{"formula": "PtRhRu₂", "sg": "P4mm", "xc": "DFT (PBE)", "resistivity times mean free path, ρλ (in the basal plane) [10⁻¹⁶ Ω m²]": 3.940, "resistivity times mean free path, ρλ (along c) [10⁻¹⁶ Ω m²]": 6.872}
{"formula": "β-Sn", "sg": "I4₁/amd", "xc": "DFT (r2SCAN)", "density of states within about 0.2 eV of the Fermi level [states/eV per atom]": 0.440, "mean Fermi velocity [10⁵ m/s]": 13.45, "shear modulus (Hill average) [GPa]": 24.42, "Young's modulus (Hill average) [GPa]": 63.92, "elastic constant C11 [GPa]": 81.36, "elastic constant C12 [GPa]": 51.16, "experiment": "shear modulus 20.8 GPa, Young's modulus 54 GPa (β), C11 72.3 GPa (β-Sn (white), 300 K), C12 61.56 GPa (white tin, single crystal, 288 K)"}